crystal & space group & case & functional & electronic DOS in a window of about ±0.4 eV centered on the Fermi energy [states/eV per atom] & largest single-site spin moment (m_max) [μ_B] \\
\hline
MnAl2Ga & P6_3/mmc, no. 194 & spins up-up-down-down & MGGAC & 0.412 & 2.562 \\